With optB88-vdW//rev-vdW-DF2, we obtain for the reaction AlF* → Al* + F* on Rh(100) (remark: the same calculation in rev-vdW-DF2 missed its lab check) an activation energy (Ea) relative to the adsorbed reactant state of 2.06 eV and an Ea,app (from the gas-phase reactant) of -1.49 eV.